First-principles data

Within LDA (VWN), 2H-SnS2 in P-3m1 (-1% biaxial strain in the (0001) plane) is found to have a m$_e$* of 0.36 m₀. Within DFT-LDA, cristobalite-like GeSe$_2$ in I$\bar{4}$2d (remark: doubtful: it relaxed to a cell whose proportions differ from the given one's by over 8%) is found to have a m$_e$* of 0.42 m₀. trigonal GeSSe in P3m1 was studied in r2SCAN+D3(BJ), where its m$_e$* equals 0.32 m₀. Within r2SCAN meta-GGA, cubic BiK$_3$ (at 1.5 GPa) is found to have a m$_e$* of 0.13 m₀. Within WC, cubic AlB$_3$N$_4$ in P$\bar{4}$3m is found to have a m$_e$* of 0.40 m₀. O3-CoNaO$_2$ in R$\bar{3}$m (+0.5% biaxial strain in the (0001) plane) was studied in DFT (PBEsol), where its m$_e$* equals 1.15 m₀. Within DFT (PBE), rutile SnO2 in P42/mnm (+3% biaxial strain in the (001) plane, other dimensions held) is found to have a m$_e$* of 0.16 m₀. Experimentally, unstrained SnO2 (rutile, P42/mnm) has an electron mass of 0.24 m_e. cubic Cs$_2$GeH$_6$ in Fm$\bar{3}$m was studied in DFT-LDA, where its m$_e$* equals 0.39 m₀.